- BiCdI2 (R-3m): rev-vdW-DF2 calculated band gap 0.00 eV
- sodium gold sulfide (NaAuS2) (C2/m, monoclinic): evGW0 calculated band gap 1.51 eV